Ca16Ge15O48Ti in P-1, triclinic, (121)-oriented surface by r2SCAN → E_surf 1.35 J m⁻²
Cd6O8Sn in Fm-3m, cubic by the RPA on formation and cohesion (on r²SCAN's orbitals) → cohesive energy in the random-phase approximation 3.34 eV atom⁻¹
AsFe2LaN in Cmcm, orthorhombic by r2SCAN → volume per atom 15.5 Å³/atom
As2Cl9Fr3 in Pnma, orthorhombic by r2SCAN → ε_inf 3.78
B4Ga3Pt9 in P-62c, hexagonal, (10-12)-oriented surface by r2SCAN → E_surf 1.34 J m⁻²
Ni4B3 in C2/c, (11-2) surface, no spin by RPBE → E_surf 1.69 J m⁻²
BCu3S4 in I-42m, tetragonal by r2SCAN → bulk elastic modulus 103 GPa
MgMnTe2 in P-4m2, tetragonal, gap: HSE06, wavelength: 589, thickness: 500 by r²SCAN+rVV10 with independent particles and HSE06's gap, where absorption reaches 1 per μm → E(α = 1 μm⁻¹) 3.28 eV
YNiBC in P4/nmm by r2SCAN → heat of formation -0.60 eV atom⁻¹
O32V8WY7 in I-4, tetragonal by r²SCANh → computed band-gap energy 1.24 eV
Ag2HgSe2SiTe2 in C2, monoclinic, (100)-oriented surface by r²SCAN+rVV10 → E_surf 0.33 J m⁻²
stannite CdCu2S4Sn by r2SCAN → crystallographic density D_x 4.76 g cm⁻³, E_hull (compound itself excluded from the hull) 6 meV per atom, cohesive energy (E_coh) 3.52 eV atom⁻¹; vs measured: density = 4.77 g/cm³ (tetragonal, X-ray density)
Ag2Cs2Te4Zr in C222, orthorhombic by G0W0 from r²SCAN → computed G₀W₀ gap 2.41 eV
Bi2O2Se in I4/mmm by r²SCAN+D4 → bulk elastic modulus 90 GPa
BaZnOSe in Cmcm, (010) surface by r2SCAN → VBM depth below vacuum 5.68 eV
Li8Pb3 in R-3m, (0001) surface by r2SCAN (remark: on the second side of (0001), next to Li and Pb) → activation barrier E_a for dissociative adsorption of H2(g) calculated with the r2SCAN functional 0.81 eV, dissociation barrier of adsorbed H2 (r2SCAN) 0.87 eV, r²SCAN transition state energy for dissociative chemisorption of H2 0.81 eV, E_ads(dissociated H2, adjacent fragments, r2SCAN) 0.43 eV
As2BaO10V2 in Cc, monoclinic by r²SCAN+U → crystallographic density D_x 4.64 g cm⁻³, E_hull (compound itself excluded from the hull) 6 meV per atom
Al3Co4Fe in Im-3m, cubic, (211)-oriented surface by r2SCAN → E_surf 2.71 J m⁻²
Ta2MoSeS5 in Cm by r²SCAN+rVV10 → heat of formation -1.08 eV atom⁻¹
Dy2Ir2Li in Immm, orthorhombic, (011)-oriented surface by r2SCAN → E_surf 1.36 J m⁻²
monoclinic AlNbO4 by DD-RSH-CAM with spin-orbit coupling → computed band-gap energy 6.64 eV
CuSi3Sr2 in Fmmm, orthorhombic by r2SCAN → volume per atom 22.6 Å³/atom
CrP2 in C2/m, monoclinic, interstitial lithium atom (Li_i) by r2SCAN → binding energy E_b of one inserted Li atom -1.58 eV, intercalation voltage for one added Li atom -1.58 V, volume change on inserting one Li atom 9.5 Å^3, change in total magnetization of the cell upon insertion of one Li atom 0.00 μB
CdSb2Si in I-42d, tetragonal by HSE06+D3 → computed band-gap energy 1.22 eV